Formula	System	Theory	Remark	Doping-induced conduction band edge shift (aligned at the host cores) [eV]	Retained spectral weight at the conduction band minimum (CBM) [%]	Ge-projected weight of the conduction-band edge [%]
2H-WSe2 (P63/mmc) with Ge on 2.08% of the Se sites (6.7×10²⁰ cm⁻³)	bulk layered crystal, periodic array of neutral dopants, at the undoped r2SCAN+rVV10 lattice, no spin-orbit coupling	r2SCAN on r2SCAN+rVV10 geometries	not checked against measurements	0.017	97	0.2